First-principles data

Crystal & Space group & Case & measured & Theory & Remark & Result \\
\hline
Mo & #229 & isobaric, 4 GPa hydrostatic pressure & Mo (Im-3m) at ambient pressure: a = 3.15 Å & DFT (PBEsol) & - & cell parameter a 3.116 Å \\
zinc blende Zn0.67Mg0.33O with Sn on 2.08% of the cation sites and compensating vacancies on 2.08% of the cation sites & - & stress-free, one quasi-random Zn30Mg16SnO48 cell & - & DFT-LDA & not checked against measurements & a-axis lattice constant 4.510 Å \\
rutile TiO2 supercell (8 formula units) containing 1 oxygen vacancy and 2 La substituting for Ti & - & most stable configuration found, (101)-oriented film pseudomorphic on MoO2, P1 symmetry, axes of the ideal rutile cell & - & r²SCAN+rVV10 & not checked against measurements; the rutile cell is probably only metastable; the rutile cell is partly reconstructed; for one orientation of the dopants & a-axis lattice constant 4.931 Å; lattice parameter b 4.862 Å; cell length c 3.180 Å; formula-unit volume 36.92 Å³; largest cell-angle deviation Δθ_max from 90° 11.8 deg \\
AlN:B (8.33 cat%), layered hexagonal structure with the layers fixed flat & - & +1% biaxial strain relative to the wurtzite phase's (0001) plane, one Al44B4N48 SQS cell & - & DFT (PBEsol) & not checked against measurements & a-axis lattice constant 3.100 Å; c-axis length 4.494 Å \\
polar Pca2₁ phase of Hf0.5Zr0.5O2 with 6.25 cat.% Y and compensating vacancies on 1.56% of O sites & - & (001)-oriented film at 0% biaxial strain, single Hf15Zr15Y2O63 special quasirandom structure & - & r2SCAN meta-GGA & not checked against measurements & a-axis lattice constant 5.278 Å; lattice constant b 5.067 Å; c-axis length 5.106 Å \\
ZB ZnO containing 16.7% sodium and 16.7% aluminum (cation basis) & - & unstressed, disorder represented by a single Zn32Na8Al8O48 quasirandom cell & - & r²SCAN+rVV10 & not checked against measurements & a-axis lattice constant 4.559 Å \\
rutile TiO2 with 1 Si for Ti in 8 formula units & - & (001) film at +2% biaxial strain, space group C2, the ideal rutile cell's axes a ≤ b & - & r²SCAN+rVV10 & not checked against measurements & a-axis lattice constant 4.630 Å; lattice parameter b 4.630 Å; cell length c 2.891 Å; formula-unit volume 30.99 Å³; largest cell-angle deviation Δθ_max from 90° 0.2 deg \\
polar o-Hf0.5Zr0.5O2 co-doped with cation-site Ta (6.25%) and anion-site N (3.12%) & - & unstressed, disorder represented by a single Hf15Zr15Ta2O62N2 quasirandom cell & - & DFT-LDA & not checked against measurements & a-axis lattice constant 5.192 Å; lattice constant b 4.988 Å; c-axis length 5.011 Å \\